- Au6InSn3 (Cmc2_1), neutral tin vacancy (5-fold site), 40-atom host supercell, chemical potentials taken from the elemental phases: LDA (remark: doubtful: it includes the strain energy of another functional's geometry) formation energy 1.65 eV
- Sc4RhPt2Pd (R-3m), neutral platinum-on-palladium antisite, 32-atom host supercell, chemical potentials taken from the elemental phases: r2SCAN formation energy -0.64 eV
- KTaN2 (I-42d), neutral tantalum vacancy, 32-atom host supercell, chemical potentials taken from the elemental phases: HSE06 (remark: doubtful: it includes the strain energy of another functional's geometry) formation energy 14.61 eV
- PdNiGe (P4/nmm), neutral palladium-on-nickel antisite, 24-atom host supercell, chemical potentials taken from the elemental phases: PET-OMat-S (machine-learned potential) formation energy 0.13 eV
- Al4HfZr2C6 (R-3m), neutral C vacancy (next to 3 Al and 3 Zr), 52-atom cell, from the pure elements: HSE06 (remark: doubtful: it includes the strain energy of another functional's geometry) formation energy 0.82 eV
- HfZr4Ag (P4/mmm), neutral hafnium vacancy, 24-atom host supercell, chemical potentials taken from the elemental phases: optB88-vdW (remark: doubtful: it includes the strain energy of another functional's geometry) formation energy 2.06 eV
- Ni5SiSe2, neutral nickel-on-selenium antisite in a sheet, 32-atom host supercell, chemical potentials taken from the elemental phases: HSE06 (remark: doubtful: it includes the strain energy of another functional's geometry) formation energy 1.23 eV
- BaMg2Bi2 (I4/mmm), neutral bismuth vacancy, 45-atom host supercell, chemical potentials taken from the elemental phases: PBEsol formation energy 2.00 eV